Simulation summary

bismoclite (BiClO)
functional: r2SCAN+rVV10
one-dimensional rms displacement of Bi atoms at 298 K: 0.087 Å
one-dimensional rms displacement of O atoms at 298 K: 0.085 Å
one-dimensional rms displacement of Cl atoms at 298 K: 0.108 Å

CuInO$_{5}$P (Pnma, #62)
functional: r2SCAN
formation energy: -1.9 eV per atom